## hydrogen-terminated silicon (100)-(2×1) with one hydrogen atom at each end of every dimer, band of the umbrella of CH3 bonded to Si (3 modes per cell) at the reacting site after the step Si-H* + SiMe3(NMe2) → Si-SiMe3* + HNMe2, 1.2 nm² cell
DFT (PBEsol) results
remark: not checked against measurements; the product may have lower forms
infrared intensity (per cell, field normal to the surface): 5.8 km/mol